DFT results

We ran MACE-MPA-0 (machine-learned potential) on Ti3Co3Ge2Si (P-6) (+3.6% uniaxial strain along [1-100], other dimensions held) and found that its total energy per atom referenced to zero strain is 12.18 meV/atom and its applied uniaxial stress (σ > 0 for tension) is 7.533 GPa.

When SiGe (Cc) (-3% biaxial strain in the (010) plane, other dimensions held) is calculated with Tersoff (force field), the total energy per atom referenced to zero strain is 27.50 meV/atom and the average in-plane stress (tensile positive) is -7.344 GPa.

When rock salt LiCl (-2% uniaxial strain along [111]) is calculated with PET-MAD-S 1.6 (machine-learned potential), the total energy per atom referenced to zero strain is 1.275 meV/atom and the applied uniaxial stress (σ > 0 for tension) is -1.225 GPa.

We ran PET-MAD-S 1.6 (machine-learned potential) on zinc blende ZnS (F-43m) (+0.5% uniaxial strain along [110]) and found that its total energy per atom referenced to zero strain is 0.149 meV/atom and its applied uniaxial stress (σ > 0 for tension) is 0.476 GPa.

We ran SevenNet-0 (machine-learned potential) on MnCo3 (R-3m) (-1% biaxial strain in the (0001) plane) and found that its total energy per atom referenced to zero strain is 2.851 meV/atom and its average in-plane stress (tensile positive) is -4.771 GPa.

When Mg2Pd3O8 (P6_3mc) (+1.12% shear strain between [1-100] and [0001]) is calculated with PBEsol, the total energy per atom referenced to zero strain is 0.206 meV/atom and the stress in shear is 0.475 GPa.

When MgZnSn4O10 (Amm2) (+2% biaxial strain in the (001) plane) is calculated with PET-OMat-S (machine-learned potential), the total energy per atom referenced to zero strain is 7.683 meV/atom and the average in-plane stress (tensile positive) is 4.433 GPa.

When HgZnSeTe (R3m) (-3% uniaxial strain along [0001]) is calculated with PBE+D3(BJ), the total energy per atom referenced to zero strain is 5.506 meV/atom and the applied uniaxial stress (σ > 0 for tension) is -1.919 GPa.